First-principles data

ordered Ba0.5Ca0.5Au in Fm-3m, neutral antisite Ca on the Au sublattice, 32-atom cell; PBEsol; density of states within about 0.4 eV of the Fermi level 0.641 states/eV per atom
Se4Ti5 in I4/m, substitutional Sc on the Ti site (7-fold site), 1 in 15; r2SCAN+rVV10; density of states within about 0.4 eV of the Fermi level 0.761 states/eV per atom
Al6Au2Pd in C2/m; rSCAN; density of states within about 0.4 eV of the Fermi level 0.315 states/eV per atom
BaGeMg4Si2 in P4/mmm, neutral missing Ba atom, 32-atom cell; r2SCAN; density of states within about 0.4 eV of the Fermi level 0.217 states/eV per atom